Computed values

We ran B2GP-PLYP-D3(BJ)//ωB97X-D3(BJ) on the dissociation of SiHFCl2 into SiHFCl and Cl in the gas phase (remark: not checked against measurements) and found that its bond dissociation energy at 0 K is 4.80 eV.
We ran scalar-relativistic Hartree-Fock on a neutral Cl atom interacting with a neutral Sn atom in vacuum (head-on approach along the lowest potential curve found, at the stated c.m. energy) (remark: not checked against measurements) and found that its distance of closest approach (at 1 eV) is 1.864 Å, its distance of closest approach (at 3 eV) is 1.782 Å, its distance of closest approach (at 10 eV) is 1.614 Å, its distance of closest approach (at 30 eV) is 1.388 Å, its distance of closest approach (at 100 eV) is 1.085 Å and its distance of closest approach (at 300 eV) is 0.822 Å.